Computed values

* monoclinic IrO$_4$Si (C2, #5): r2SCAN net magnetic moment 0.00 μB/atom
* tetragonal Fe$_3$InRh$_4$ (P4/mmm, #123): r2SCAN net magnetic moment 1.68 μB/atom
* cubic CFe$_3$Ti (Pm$\bar{3}$m, #221): PBEsol net magnetic moment 0.00 μB/atom
* PtGaAl (Cmce): r2SCAN net magnetic moment 0.00 μB/atom
* rhombohedral In$_2$PtTe$_5$ (R$\bar{3}$m, #166): HSE06+D3 net magnetic moment 0.00 μB/atom
* Ir2PdBiO6 (Cmmm): r2SCAN net magnetic moment 0.00 μB/atom
* Zr3SiO8 (I-42m): r2SCAN net magnetic moment 0.00 μB/atom
* orthorhombic SiTiW (Fmmm, #69): r2SCAN net magnetic moment 0.00 μB/atom
* Mn4SiO10 (P42/mnm): r2SCAN+U net magnetic moment 0.00 μB/atom
* orthorhombic NbSe (Pmc2$_1$, #26): r2SCAN+rVV10 net magnetic moment 0.00 μB/atom
* tetragonal CoCuSe$_2$ (P$\bar{4}$2m, #111): r2SCAN net magnetic moment 0.00 μB/atom
* Cs2Ag(BF4)F2 (P4/nbm): HSEsol net magnetic moment 0.00 μB/atom
* monoclinic B$_2$F$_3$O$_3$Sb (Cm, #8): r2SCAN+rVV10 net magnetic moment 0.00 μB/atom
* MgZrN2 (Pmmn): r2SCAN net magnetic moment 0.00 μB/atom
* triclinic Mg$_4$N$_4$Ti (P$\bar{1}$, #2): r2SCAN net magnetic moment 0.00 μB/atom
* FrWCl7 (P212121): r2SCAN net magnetic moment 0.00 μB/atom